RPBE on r²SCAN geometries gives a niobium dopant on a titanium site in orthorhombic TiSi₂ (space group Fddd) (rich conditions defined by equilibrium with the elemental solids or by vacancy formation energies falling to zero, other intermetallic or compound phases disregarded) (remark: not checked against measurements) a Nb impurity formation energy in the Ti-rich limit, referenced to bulk Nb of -0.09 eV and a Nb impurity formation energy in the Si-rich limit, referenced to bulk Nb of -1.63 eV. r²SCAN on r²SCAN+rVV10 geometries gives one Ne atom in HfO₂ glass (min.-energy site, 1 cell, d(center–nearest atom) = 2.54 Å in pristine glass, min. contact d(Ne···O) = 2.60 Å) (remark: not checked against measurements; a learned potential made the glass) an energy of solution from the gas phase (negative if energetically favourable) of 0.20 eV. r²SCAN+rVV10 predicts that one NH3 molecule in OSG (SiCOH) with two methyl groups per three Si atoms (modeled as Si₂₇C₁₈O₄₅H₅₄) (site of lowest insertion energy in one supercell, nearest atom of the unperturbed glass 2.44 Å from its center, tightest contact H–H 2.39 Å) (remark: not checked against measurements; the glass is a bond-switching model) has an energy of solution from the gas phase (negative if energetically favourable) of -0.36 eV and a zero-point correction to the dissolution energy of 0.06 eV. RPBE on r²SCAN geometries gives interstitial silicon in tetragonal Ta₄N₅ (space group I4/m) (remark: not checked against measurements) a solution energy of Si relative to bulk Si of 2.85 eV. r²SCAN predicts that an added Y atom in a-SiCN:H (H content 39 at.%) (q = +3 e, Fermi level in mid-gap, arithmetic mean over the global-minimum sites of the cells) (remark: not checked against measurements; the glass is a bond-switching model; the glass settled further in some cells) has a solution energy relative to bulk Y of 2.75 eV and a formation energy with μ_Y set to the energy of an isolated Y atom of -1.36 eV. r²SCAN+rVV10 gives one N2 molecule in amorphous SiOCN with 11 at.% H (Si₄₀O₄₀N₁₈C₁₀H₁₄ model) (min.-energy site, 1 cell, d(center–nearest atom) = 2.78 Å in pristine glass, min. contact d(N···H) = 2.70 Å) (remark: not checked against measurements; the glass is a bond-switching model; for the intact gas, which may also react with the glass) an energy of solution from the gas phase (negative if energetically favourable) of -0.28 eV and a zero-point correction to the dissolution energy of 0.02 eV. PBEsol on rescaled r²SCAN geometries predicts that interstitial boron in cubic RuAl (space group Pm-3m) (B at the most stable site, with 2 Al and 4 Ru neighbors, relative to α-rhombohedral boron) (remark: not checked against measurements) has a heat of solution without zero-point correction of 0.92 eV. optB86b-vdW on r²SCAN geometries predicts that a cobalt dopant on an aluminum site in tetragonal CuAl₂ (space group I4/mcm) (remark: not checked against measurements) has a Co impurity formation energy, referenced to bulk Co and bulk Al of 0.78 eV. r²SCAN on r²SCAN+rVV10 geometries gives one CH4 molecule in OSG (SiCOH) with one methyl group per Si atom (modeled as Si₂₂C₂₂O₃₃H₆₆) (site of lowest insertion energy in one supercell, nearest atom of the unperturbed glass 2.1 Å from its center, tightest contact H–H 2.43 Å) (remark: not checked against measurements; the glass is a bond-switching model) an energy of solution from the gas phase (negative if energetically favourable) of 0.00 eV. PBEsol on rescaled r²SCAN geometries predicts that the V_Sc–H complex in cubic Al₃Sc (space group Pm-3m) (4 Al and 1 Sc around the H atom, energy to form the vacancy counted, H₂ gas as the H source, removed Sc placed in a pure Sc reservoir) (remark: not checked against measurements) has a heat of solution without zero-point correction of 2.85 eV and a ZPE-corrected solution energy (ZPE from r2SCAN) of 2.85 eV. PBEsol on r²SCAN geometries gives interstitial Ru in WC (space group P-6m2) (remark: not checked against measurements) a solution energy of Ru relative to bulk Ru of 10.99 eV. r²SCAN+rVV10 predicts that one Cl2 molecule in low-density amorphous form of SiO₂ (min.-energy site, 1 cell, d(center–nearest atom) = 3.26 Å in pristine glass, min. contact d(Cl···O) = 2.95 Å) (remark: not checked against measurements; the glass is a bond-switching model) has an energy of solution from the gas phase (negative if energetically favourable) of -0.51 eV and a zero-point correction to the dissolution energy of 0.02 eV. r²SCAN+rVV10 predicts that one He atom in amorphous Si₄₀C₄₄H₆₀ (SiC:H, [H] = 42 at.%) (min.-energy site, 1 cell, d(center–nearest atom) = 2.31 Å in pristine glass, min. contact d(He···H) = 2.35 Å) (remark: not checked against measurements; the glass is a bond-switching model) has an energy of solution from the gas phase (negative if energetically favourable) of 0.00 eV and a zero-point correction to the dissolution energy of 0.02 eV. rev-vdW-DF2 on r²SCAN+rVV10 geometries gives one CO molecule in amorphous SiOC (9 at.% C, no H, modeled as Si₄₂C₁₀O₆₄) (site of lowest insertion energy in one supercell, nearest atom of the unperturbed glass 3.41 Å from its center, tightest contact O–O 3.17 Å) (remark: not checked against measurements; the glass is a bond-switching model; for the intact gas, which may also react with the glass) an energy of solution from the gas phase (negative if energetically favourable) of -0.34 eV. PBEsol on rescaled r²SCAN geometries predicts that the V_Ti–B complex in orthorhombic TiSi (space group Pnma) (B next to 3 Si and 6 Ti, host Si displaced off the lattice sites, including the vacancy's formation, B taken from α-rhombohedral B, removed Ti referred to the pure element) (remark: not checked against measurements) has a heat of solution without zero-point correction of 3.36 eV. PBEsol on r²SCAN geometries predicts that an K atom inserted into amorphous Nb₂O₅ (q = +1 e, Fermi level in mid-gap, arithmetic mean over the global-minimum sites of the cells) (remark: not checked against measurements; a learned potential made the glass) has a solution energy relative to bulk K of -3.47 eV and a formation energy with μ_K set to the energy of an isolated K atom of -4.39 eV. r²SCAN gives an Cu atom inserted into amorphous Zr₆₁Ni₃₉ (initially placed in the largest voids and relaxed, averaged over sites) (remark: not checked against measurements; a learned potential made the glass) a solution energy relative to bulk Cu of 0.16 eV. HSE06 on r²SCAN geometries gives an additional gallium atom in an amorphous SiBCN matrix containing 8% hydrogen (q = +1 e, Fermi level in mid-gap, arithmetic mean over the global-minimum sites of the cells) (remark: not checked against measurements; the glass is a bond-switching model; the guest binds to a flaw of the glass in some cells; the glass settled further in some cells) a formation energy with μ_Ga set to the energy of an isolated Ga atom of -2.65 eV. RPBE on rescaled r²SCAN geometries gives interstitial O in W (space group Im-3m) (most stable site, O next to 4 W, O taken from H2O with release of H2) (remark: the same calculation in r2SCAN missed its lab check on heats of solution) a heat of solution without zero-point correction of 3.57 eV and a ZPE-corrected solution energy (ZPE from r2SCAN) of 3.40 eV. DD-PBE0 on r²SCAN geometries gives an extra In atom in borosilicate glass with four B to 15 Si (charge 0, mean over cells' lowest sites) (remark: not checked against measurements; the glass is a bond-switching model) a formation energy with μ_In set to the energy of an isolated In atom of 0.02 eV. r²SCAN predicts that interstitial silver in trigonal Ta₂C (space group P-3m1) (remark: not checked against measurements; a lower, disordered structure isn't counted) has a solution energy of Ag relative to bulk Ag of 8.47 eV. PBEsol on rescaled r²SCAN geometries predicts that the V_N–Ar complex in cubic TiN (space group Fm-3m) (Ar surrounded by 6 Ti and 12 N, including the cost of creating the vacancy, relative to gas-phase Ar and pure elemental N) (remark: not checked against measurements) has a heat of solution without zero-point correction of 10.66 eV and a ZPE-corrected solution energy (ZPE from r2SCAN) of 10.71 eV. r²SCAN predicts that a gold dopant on a nickel site in cubic NiAl (space group Pm-3m) (remark: not checked against measurements) has an Au impurity formation energy, referenced to bulk Au and bulk Ni of 1.17 eV. PBEsol on r²SCAN geometries predicts that Ni interstitial in carbon-doped oxide (SiCOH) with CH3:Si = 2:3 (for q = 0, averaged over cells with only the lowest-energy site of each counted) (remark: not checked against measurements; the glass is a bond-switching model) has a solution energy relative to bulk Ni of 2.84 eV and a formation energy with μ_Ni set to the energy of an isolated Ni atom of -2.62 eV. RPBE on rescaled r²SCAN geometries predicts that interstitial fluorine in tetragonal TiAl₃ (space group I4/mmm) (most stable position, F coordination: 2 Al + 1 Ti, F source: F₂(g)) (remark: not checked against measurements) has a heat of solution without zero-point correction of -0.98 eV and a ZPE-corrected solution energy (ZPE from r2SCAN) of -0.95 eV. PBEsol on r²SCAN geometries gives an Cu atom inserted into amorphous In₂O₃ (q = +1 e, Fermi level in mid-gap, arithmetic mean over the global-minimum sites of the cells) (remark: not checked against measurements; a learned potential made the glass; charge or spin leaves the guest in some cells; this method may prefer other sites) a solution energy relative to bulk Cu of -1.34 eV and a formation energy with μ_Cu set to the energy of an isolated Cu atom of -5.41 eV. PBEsol on r²SCAN geometries predicts that one additional Al atom in an amorphous SiO₂ network carrying one OH group per six Si atoms (q = +1 e, Fermi level in mid-gap, arithmetic mean over the global-minimum sites of the cells) (remark: not checked against measurements; the glass is a bond-switching model; the glass settled further in some cells) has a solution energy relative to bulk Al of -0.99 eV and a formation energy with μ_Al set to the energy of an isolated Al atom of -4.80 eV. rev-vdW-DF2 on r²SCAN+rVV10 geometries gives one CH4 molecule in hydrogenated amorphous Si network (H₁₂Si₁₀₈) in which 10% of the atoms are H (min.-energy site, 1 cell, d(center–nearest atom) = 2.86 Å in pristine glass, min. contact d(H···Si) = 2.41 Å) (remark: not checked against measurements; a learned potential made the glass) an energy of solution from the gas phase (negative if energetically favourable) of 0.67 eV. r²SCAN gives an extra Cu atom in amorphous InGaZnO4 (charge +1, Fermi level at mid-gap, mean over cells' lowest sites) (remark: not checked against measurements; a learned potential made the glass) a solution energy relative to bulk Cu of -0.53 eV and a formation energy with μ_Cu set to the energy of an isolated Cu atom of -4.42 eV. PBEsol on rescaled r²SCAN geometries gives C at a vacancy trap site in cubic Pd (space group Fm-3m) (C neighboring 5 Pd, incl. vacancy formation, μ_C from CH₄ with H₂ as product) (remark: not checked against measurements; run without spin, though r2SCAN would give the crystal moments; a site further from the vacancy may bind it more) a heat of solution without zero-point correction of 3.07 eV and a ZPE-corrected solution energy (ZPE from r2SCAN) of 2.52 eV. r²SCAN gives interstitial nitrogen in cubic Ni₃Si (space group Pm-3m) (N absorbed from N₂ gas into its preferred site, coordinated to 6 Ni) (remark: not checked against measurements) a heat of solution without zero-point correction of 1.97 eV and a dissolution energy including zero-point vibrational energy of 2.03 eV. HSE06 on r²SCAN geometries predicts that an extra Sc atom in hydrogenated amorphous silicon carbonitride (SiCN:H) with 39% H (charge 0, mean over cells' lowest sites) (remark: not checked against measurements; the glass is a bond-switching model) has a formation energy with μ_Sc set to the energy of an isolated Sc atom of -3.60 eV.